Calculated properties

CuPt-ordered GaP₀.₅As₀.₅ (R3m); DFT-PBEsol; E − E(P4̄m2 ordering) 1.725 meV atom⁻¹